formula	case	method	remark	change in cation energy upon geometry optimization from the neutral structure [eV]
gaseous Ti(OtBu)4	name: tetrakis(tert-butoxo)titanium	ωB97M-V//ωB97X-D3(BJ)	-	-0.67
gaseous NiH(dmamp)	name: (1-dimethylamino-2-methyl-2-propoxo)hydridonickel	ωB97M-V//ωB97X-D3(BJ)	spin-contaminated	-0.57
gaseous MnCp(CO)(PH3)	name: carbonyl(cyclopentadienyl)(phosphine)manganese	ωB97M-V//ωB97X-D3(BJ)	a ground state's spin is unsure	-0.35
gaseous Cr(C2H4)(CO)5	name: pentacarbonyl(ethylene)chromium	ωB97M-V//ωB97X-D3(BJ)	-	-0.39